Within rev-vdW-DF2, the reaction Ta((CH3)3CN)(N(CH3)2)N* → Ta((CH3)3CN)N* + N(CH3)2* on N-terminated ε-TaN(10-11) (remark: this method puts whole depositions too far uphill) is found to have a reaction energy (each species adsorbed separately) of 0.09 eV. A Zn atom (bonded to 4 O; 3.63 Å from the defect) at an O vacancy holding one H (charge -1; as H on metal; the missing O was bonded to 2 Ga and 1 Zn; nearest metals Ga at 1.4 Å, Ga at 1.6 Å, Zn at 1.7 Å, Zn at 3.2 Å and Zn at 3.3 Å) in amorphous Ga-Zn oxide (Ga:Zn = 1:5) was studied in r²SCAN (remark: not checked against measurements; a learned potential made the glass; it may ionize in a larger cell; metals trap two of the electrons, and in HSE06 such forms are almost never as stable as charge +1; without the cell's charged background, about 0.2 eV higher per unit of positive charge; with the core hole its sign may differ), where its initial-state Zn 1s binding-energy shift (relative to its element's mean in the defect-free film) equals 0.04 eV and its initial-state Zn 1s binding-energy shift (relative to the same atom without the defect) equals -0.12 eV. Within r2SCAN+rVV10, the reaction Si-N + HCl → Si-Cl + H-N of one molecule with one Si-N bond in Si₂N₂O in non-crystalline form (attack at Si bearing 1 O and 3 N, on one 1.87 Å bond picked for its low-lying product, the leaving N shared by 3 Si at 89° and 153° to the bond) (remark: barely checked against measurements; a learned potential made the glass; probably about 0.2 eV too low, to judge by coupled cluster on molecules) is found to have a transition-state energy (relative to the free gas and the empty glass) of 1.53 eV and an activation barrier (from the molecule's lowest state beside the bond) of 1.40 eV. Within PBEsol on rescaled r2SCAN geometries, the Mn_Al-H_i pair in Al (Fm3̄m) (108-site supercell, pair separation 4.36 Å, 1 common host neighbor, H coordinated by 4 Al) (remark: not checked against measurements) is found to have a binding energy (positive if they attract) of 0.001 eV. Diffusion of Au-site In via Au vacancies in Au (path: the lowest for long-range travel) was studied in GGA-PBEsol (remark: a rival form or path lies close; this method missed its lab check), where its migration volume (positive if pressure raises the barrier) equals 2.8 Å³, its slope of the migration barrier with tensile biaxial strain in the (111) plane (minimum over orientations) equals -23 meV/%, its slope of the migration barrier with tensile biaxial strain in the (111) plane (maximum over orientations) equals -15 meV/%, its slope of the migration barrier with tensile strain under uniaxial stress along [100] (minimum over orientations) equals -58 meV/% and its slope of the migration barrier with tensile strain under uniaxial stress along [100] (maximum over orientations) equals 28 meV/%. a free-standing (011) slab of polar orthorhombic (Pca21) HfO₂ with 6 cation layers (P along c, 1 F⁻ adsorbed on the P+ surface and 1 F substituting for O on the P− surface per 37 Å²) was studied in one-shot HSE06 on r2SCAN+rVV10 orbitals and geometries (remark: not checked against measurements; the bare film is only metastable), where its energy change from the bare film (per pair of charges put on the faces, taking up HF and giving off H2O, negative if favorable) equals -4.112 eV and its change in ionisation energy from the bare film (from the bulk band edge, mean of both faces) equals 1.03 eV. Within rev-vdW-DF2, CH₃-precovered (5.2 nm⁻²), Si-terminated NiSi₂(111) with adsorbed NiCl₂ (periodic surface cell of 1.15 square nanometres) (remark: an adsorbed state may be short-lived; it may split as it lands) is found to have a net Bader charge on the adsorbate of -1.11 e, a work function change on adsorption of 0.55 eV and a highest harmonic wavenumber of the adsorbate of 287 cm-1. Within ωB97M-V//r2SCAN+rVV10, MoF₆ on wurtzite-type ZnO(101̄0) bearing 3.0 singly coordinated OH, 3.0 bridging OH and 3.0 molecular H₂O per nm² (molecular adsorbate, areal density 0.75 nm⁻²) (remark: not checked against measurements; at best metastable, as a reacted form is lower in r2SCAN+rVV10; a bond of the surface opens) is found to have an adsorption energy (negative if bound) of -1.88 eV. Within transition-state theory with Eckart tunneling on ωB97M-V//ωB97X-D3(BJ), the gas-phase ligand exchange HfH(CH3O)3 + SiH4 → HfH2(CH3O)2 + SiH3OCH3 (remark: not checked against measurements) is found to have a log10 of the rate constant in cm³ molecule⁻¹ s⁻¹ (100 °C, high-pressure limit) of -21.3, a log10 of the rate constant in cm³ molecule⁻¹ s⁻¹ (200 °C, high-pressure limit) of -19.1, a log10 of the rate constant in cm³ molecule⁻¹ s⁻¹ (300 °C, high-pressure limit) of -18.0 and a log10 of the rate constant in cm³ molecule⁻¹ s⁻¹ (400 °C, high-pressure limit) of -17.3. A Ti atom (in Cl3H5HfN3Ti; bonded to 2 N and 3 Cl, and to N of the surface) of the adsorbed product of the step Hf-N-H* + TiCl4 → Hf-N-TiCl3* + HCl (earlier: HfCl4 binds at N-H and loses Cl as HCl, then NH3 replaces the grafted group's Cl with NH2, releasing HCl (three times)) on β-Si3N4(0001) with 6.0 NH2 and 6.0 NH per nm² (coverage 0.67 per nm²) was studied in r2SCAN ΔSCF on r2SCAN+rVV10 geometries (remark: its lab check passed, but had no case like this; its calibration, in a metal, may not carry over; the product may have lower forms; less sure, as electrons probably drifted into a level that the hole pulls down; less sure for a transition metal in a compound), where its core-level Ti 2p3/2 binding energy (from the vacuum level of the adsorbate-free surface, calibrated to one measured line) equals 460.61 eV. Within LDA, Al-doped ferroelectric ZrO₂ (Pca21, 12.5% cation substitution, 3.12% of O sites vacant for charge compensation) with dopants filling adjacent (001) cation planes one after another (Pbcm-mediated uniform switching, O displaced through the metal planes, Zr₂₈Al₄O₆₂ supercell, no external stress) (remark: not checked against measurements; the polar phase is strongly distorted) is found to have a switching barrier of 91.5 meV per formula unit, an energy of the reversed state relative to the start, with the dopants left in place of -0.1 meV per formula unit and a spontaneous polarization (half the charge switched along c) of 74.2 μC/cm². Within rev-vdW-DF2 on r2SCAN+rVV10 geometries, the reaction Se-Se + CH3OH → Se-OCH3 + H-Se of one molecule with one Se-Se bond in amorphous GeSe2 (at one 2.38 Å bond picked for a low transition state, with the attacked Se bonded to 1 Ge and 1 Se, and the leaving Se to 1 Ge and 1 Se at an angle of 96° to the bond) (remark: the same calculation in r2SCAN+rVV10 missed its lab check on reaction energies; a learned potential made the glass; counted from a lower form of the glass) is found to have a reaction energy (from the free gas and the empty glass, negative if favourable) of 0.87 eV. The Mg_Si-Cᵢ complex in 4H-SiC (P6₃mc) (4H polytype, charge +1, Cs symmetry, local vibrational mode: the 5th highest of 8, mostly of atoms other than the defect's C and Mg, in a phonon gap) was studied in r²SCAN (remark: its lab check passed, but had no case like this), where its isotope shift of the harmonic wavenumber (¹³C in place of ¹²C at the defect's C) equals -0.6 cm-1. Sc/Mo co-doped tetragonal Hf₀.₅Zr₀.₅O₂ (P42/nmc) with 12.5% Sc and 6.25% Mo on the cation sites (fully relaxed, single Hf₁₃Zr₁₃Sc₄Mo₂O₆₄ SQS) was studied in HSE06 on r2SCAN+rVV10 geometries (remark: not checked against measurements), where its highest filled level relative to the polar Pca21 phase's (aligned at the anions) equals -0.14 eV and its lowest empty level relative to the polar Pca21 phase's (aligned at the anions) equals 0.41 eV. Within optB88-vdW//rev-vdW-DF2, the reaction Sc(Me-amd)Cp2(g) + 1/3 Si3H8(g) → ScSi(s) + 2 CpH(g) + C2H4(g) + 2 HCN(g) + 11/6 H2(g) (Me-amd: N,N'-dimethylacetamidinate) (remark: this method missed its lab check, putting depositions too far uphill) is found to have an electronic reaction energy of 6.40 eV, a reaction free energy with each gas at 1 bar (200 °C) of 2.20 eV, a reaction free energy with each gas at 1 bar (300 °C) of 1.43 eV and a reaction free energy with each gas at 1 bar (400 °C) of 0.67 eV. The reaction O-H* + Ga(NMe2)3 → O-Ga(NMe2)2* + HNMe2 (first ligand exchange) on hydroxylated rutile SnO₂(110) with 4.7 terminal OH and 4.7 μ-OH per nm² (1.29 nm² simulation cell) was studied in RPBE//r2SCAN+rVV10 (remark: not checked against measurements; charge probably enters the slab's conduction band, so it's sensitive to the k-mesh and method; sensitive to the slab's thickness), where its adsorption energy before reaction (negative if bound) equals 0.14 eV. Within r2SCAN+rVV10, a short-circuited Ti(0001)/Hf₀.₅Zr₀.₅O₂(001)/Ti(0001) capacitor with a polar Pca2_1 film (hcp titanium strained onto a cation-ordered film of 8 cation planes, sharp-interface monodomain model, polarization relative to the cubic CaF₂-type structure) (remark: not checked against measurements) is found to have a lower principal strain of the electrode to fit the film (positive if tensile) of 3.2 % and a higher principal strain of the electrode to fit the film (positive if tensile) of 3.5 %. the step SiH₄* + Cl* → SiH₃* + HCl* on Si-terminated TaSi₂(101̄2) at a pre-existing Cl coverage of 9.2 per nm² (periodic surface cell of 1.53 square nanometres) was studied in RPBE//rev-vdW-DF2 (remark: the surface itself rearranges; an adsorbed state may be short-lived; the layer rearranges into a higher form than its reference, and a lower one may exist; the layer has a lower arrangement that the search missed; the barrier may be too high, as the path starts above the reactants' lowest state; may include a further rebuilding of the surface; the layer is metastable; only an estimate, as no saddle converged), where its activation barrier from the separately adsorbed reactants equals 4.11 eV. The etch step (*Ge)2(*GeH)Ge(OH) + HBr(g) → (*Ge)2(*GeH)GeBr + H2O(g) (HBr replacing OH) on (OH + H)/Ge(100)-(2×1) (one pair on each dimer, every OH on the same side of the row) (at the Ge whose 1.80 Å bond ruptures, initially bound to O at 1.80 Å and to Ge at 2.44, 2.45 and 2.52 Å, lateral cell area 1.28 nm²) was studied in HSE06-D3(BJ)//r2SCAN+rVV10 (remark: r2SCAN+rVV10 missed its lab check on barriers; a higher saddle may lie on the way; the saddle covers only a later part of the step), where its transition-state energy (relative to the separated reactants) equals -0.78 eV and its overall barrier (largest rise from any state to a later one, desorption included) equals 0.57 eV. The etch step (*Si)2(*SiF)SiF → the surface without it + SiF2(g) (SiF2 leaving, with its neighbour's F; biaxially strained by +2%) on Si(100)-(2×1):F with one F per dimer atom (lateral cell size: 1.23 nm²) was studied in HSE06-D3(BJ)//r2SCAN+rVV10 (remark: not checked against measurements; for the first to leave a perfect terrace), where its reaction energy (to the adsorbed products, before desorption) equals 4.80 eV. gaseous SiHFBr (name: bromofluorosilyl radical) was studied in binary-encounter-Bethe (BEB) theory on G0W0 levels//ωB97X-D3(BJ) (remark: not checked against measurements), where its total electron-impact ionization cross section at 10 eV equals 0.0659 Å², its total electron-impact ionization cross section at 12 eV equals 0.352 Å², its total electron-impact ionization cross section at 15 eV equals 1.46 Å², its total electron-impact ionization cross section at 20 eV equals 3.40 Å², its total electron-impact ionization cross section at 30 eV equals 6.09 Å² and its total electron-impact ionization cross section at 50 eV equals 8.12 Å². Within rev-vdW-DF2, MoO2Cl2 adsorbed on bare IrO2(110) (coverage 0.83 per nm², intact) (remark: the same calculation in r2SCAN+rVV10 missed its lab check; the thin slab distorts; at best metastable, as a reacted form is lower in r2SCAN+rVV10) is found to have an adsorption energy (negative if bound) of -2.53 eV. Within RPBE on rescaled r2SCAN geometries, a self-supporting film (orientation (110), thickness 3.1 nm) of intermetallic PtAl (P2₁3) (54 atomic planes, both surfaces truncated at the Al plane 0.65 Å above the next Al/Pt plane) is found to have a density of states at the Fermi level of 0.249 states/(eV atom). ZB GaN containing 6.25% zinc and 2.08% tungsten (cation basis) (fully relaxed, single Ga₄₄Zn₃WN₄₈ SQS) was studied in HSE06 on r2SCAN+rVV10 geometries (remark: not checked against measurements), where its highest filled level relative to the wurtzite phase's (aligned at the anions) equals -0.11 eV and its lowest empty level relative to the wurtzite phase's (aligned at the anions) equals 0.22 eV.